First-principles data

| crystal | space group | case | theory | remark | result |
|---|---|---|---|---|---|
| Ca2Cu4ZnGa3 | P-4m2 | neutral Cu_{Ga} (5-fold site), 30-atom cell, from the pure elements | DFT (PBEsol) | - | E_form 1.02 eV |
| Au2AgInSb | P3m1 | neutral Sb_{In}, 30-atom cell | optB88-vdW | - | electronic density of states near the Fermi level (within about 0.4 eV) 0.389 states/eV per atom |
| CdHfF6 | Fm-3m | (001) surface, 12.6 Å film | hybrid DFT (HSE06) | - | γ_surf 0.30 J m⁻² |
| orthorhombic ZnSiN2 | Pna21 | Rh_{Zn}, 1 in 8 | DFT (PBEsol) | - | net spin magnetic moment per cell 3 μ_B; maximum local spin moment 1.588 μ_B |
| ordered In0.5Ga1.5NAs | Cmm2 | Sn_{In}, 1 in 4 | hybrid DFT (HSE06) | - | electronic density of states near the Fermi level (within about 0.4 eV) 0.071 states/eV per atom |
| Cr3Si-type Mo3Si | - | In_{Si}, 1 in 8 | SCAN+rVV10 | doubtful: it includes the strain energy of another functional's geometry | substitutional energy 1.85 eV |
| Sn5Ge7 | P2 | - | DFT (r2SCAN) | - | unit cell dimension a 6.052 Å; lattice parameter b 6.067 Å; c 9.556 Å |
| ordered Sn0.25Ge0.3125Si0.4375 | P3m1 | neutral Vac_{Ge} (site 5 of 5), 48-atom cell | DFT (r2SCAN) | - | mean radial displacement of the defect's first coordination shell (positive outward) -0.408 Å; maximum displacement of a host atom from its unrelaxed position 0.473 Å |